Simulation summary

* Rb$_{2}$K(CO$_{3}$)F [C2], element: F: r2SCAN-L sensitivity of the mean ¹⁹F shielding constant σ to volume expansion 3.60 ppm per %, max. ¹⁹F chemical shielding span (σ$_{33}$ − σ$_{11}$) 22 ppm